Computed values

Formula & Symmetry & Functional & Result \\
\hline
hexagonal Zr$_{3}$C$_{2}$Bi & P6$_{3}$/mmc & r2SCAN & density 8.33 g/cm3; energy above the convex hull of competing phases -11 meV per atom; crystal binding energy relative to isolated atoms 6.62 eV/atom; D(E$_{F}$) 0.32 per eV per atom \\
monoclinic KTa$_{2}$Te$_{4}$ & C2/m & vdW-DF3-opt2 & density 7.38 g/cm3; energy above the convex hull of competing phases -9 meV per atom; D(E$_{F}$) 0.48 per eV per atom \\
CaCo2O4 & Pnma & r2SCAN+rVV10 & density 5.71 g/cm3; energy above the convex hull of competing phases -21 meV per atom; crystal binding energy relative to isolated atoms 5.32 eV/atom \\
TlAgS & Pnma & r2SCAN+rVV10 & density 8.56 g/cm3; energy above the convex hull of competing phases 3 meV per atom; crystal binding energy relative to isolated atoms 3.13 eV/atom \\